Calculated properties

PBEsol on HSE06 geometries gives a Si_Al-Hf_Al pair in wurtzite aluminum nitride (P63mc, hexagonal) (charge -1, spin 1/2, about Cs symmetry, nucleus: Al with 4 N at 1.88 to 1.90 Å, 5.29 Å from the atom with the most spin, mean of 2 alike) (remark: the isotropic part lacks core polarization) an isotropic component of the aluminum-27 hyperfine interaction of 12.8 MHz and a ²⁷Al dipolar hyperfine coupling b (A_∥ = a_iso + 2b) of 0.69 MHz.